At the SCAN+rVV10 level, Cs<sub>2</sub>LaAgI<sub>6</sub> in P-3m1 shows a calculated smallest direct gap of 2.816 eV.

At the r2SCAN+D4 level, the (001) surface plane of NaMgSb in P4/nmm (7.6 Å film) (remark: doubtful: it includes the strain energy of another functional's geometry) shows a surface energy of 0.3 J/m2.

At the PBEsol level, Sc<sub>5</sub>CoGa<sub>4</sub> in P4/mmm shows an elastic constant C13 of 83.08 GPa, an elastic constant C33 of 99.33 GPa, an elastic constant C44 of 71.02 GPa, a largest spin moment on one atom of 0.838 μB, a Poisson's ratio (Hill average) of 0.301 and a longitudinal speed of sound in a polycrystal of 5.230 km/s.

At the HSE06 level, Ga<sub>Sn</sub> (site 1 of 2) in Pb<sub>2</sub>Sn<sub>4</sub>S<sub>3</sub>Se<sub>3</sub> in P2/m (1 in 8) shows a calculated gap between filled and empty levels of 0.000 eV.

At the rMS-RPBEl level, V<sub>Ga</sub><sup>×</sup> (site 5 of 5) in Ga<sub>5</sub>AlN<sub>6</sub> in Pm (24-atom cell) shows a calculated widest gap near the Fermi level of 0.415 eV and a calculated gap between filled and empty levels of 0.386 eV.

According to EV93, the (010) surface plane of Li<sub>4</sub>CuNCl<sub>2</sub> in Immm (14.7 Å film) has a work function of 1.8 eV.

At the PBEsol level, the (100) surface of SrCu2SiS4 in I-42m (9.2 Å film) shows an electron affinity of 3.6 eV.

According to HSE12, the (10-10) surface plane of Ca<sub>3</sub>Pd<sub>2</sub>Ga<sub>3</sub>Ge in P-62m (18.8 Å film) (remark: doubtful: it includes the strain energy of another functional's geometry) has a surface energy of 0.9 J/m2.